Computed values

trigonal CdMgZn2Se2S2 (P3m1), 2/2 superlattice; PBEsol; formation energy: -0.81 eV per atom
CdCl2, 2D slab, two monolayers stacked with a 180° twist, chlorine above cadmium; LDA; EA: 4.31 eV
hexagonal Mn2SbAs (P-6m2), 1/1 superlattice; PBEsol; formation energy: -0.09 eV per atom
trigonal Sn2SiGeC4 (P3m1), 1/1 superlattice; PBE; volume per atom: 13.8 Å^3/atom
orthorhombic Pd2SiGe (Pmc21), 1/1 superlattice; PET-OMAD-S (machine-learned potential); bulk modulus B: 147 GPa
RbAgY2F8 (P21/m), 2 + 2 superlattice; PBEsol; volume per atom: 15.5 Å^3/atom
TcNi (P4/mmm), 3 + 3 superlattice; PBE; ρ: 10.24 g cm⁻³; mean nearest-neighbour (NN) spacing: 2.549 Å; a: 2.663 Å; c: 10.74 Å; average distance d_avg from Tc to the 12 nearest atoms: 2.675 Å; average distance d_avg from Ni to the 12 nearest atoms: 2.567 Å
orthorhombic HfTiO4 (Pmma), 2/2 superlattice; PBEsol; ρ: 6.369 g cm⁻³; mean nearest-neighbour (NN) spacing: 1.977 Å; a: 3.888 Å; unit-cell edge length b: 3.873 Å; c: 10.05 Å; average distance d_avg from Ti to the 6 nearest atoms: 1.968 Å [experimental value: HfTiO4 (Pbcn): density = 7.21 g/cm³]
WSeTe, 2D slab, 180°-twisted bilayer with Te in the hollow position; HSE06@PBE; calculated VBM–CBM gap: 1.37 eV
In2Ga2Sb3As (Cm), 1 + 1 superlattice; PBE; formation energy: -0.14 eV per atom
orthorhombic MgCdZn2S3Te (Pmm2), 2/2 superlattice; PBE; average distance d_avg from Mg to the 4 nearest atoms: 2.542 Å
orthorhombic CoPtPdNi (Pmmm); PBE; ρ: 12.99 g cm⁻³; mean nearest-neighbour (NN) spacing: 2.637 Å; a: 3.636 Å; unit-cell edge length b: 3.819 Å; c: 3.858 Å; average distance d_avg from Co to the 12 nearest atoms: 2.667 Å
hexagonal CdAg (P-6m2), 1/1 superlattice; PBE; calculated VBM–CBM gap: 0.00 eV [experimental value: CdAg (Pm-3m): band gap = 0 eV (metallic, no gap)]
PtSe2, sheet; LDA; formation energy: -0.33 eV per atom
In3GaAl2Sb3As3 (Pmm2), 1 + 1 superlattice; PBEsol; calculated VBM–CBM gap: 0.00 eV
monoclinic Fe2CuPtNi4 (P2/m), 2/2 superlattice; PBE; volume per atom: 12.0 Å^3/atom